Simulation summary

TiHgO2Cl2 (Pmm2) was studied in vdW-DF-cx, where its electron effective mass equals 0.84 electron masses.
A 2D sheet of BiSb5Se9 (uniaxially strained in-plane by +1.6%, normal to a shortest lattice vector) was studied in LAK, where its electron effective mass equals 0.15 electron masses.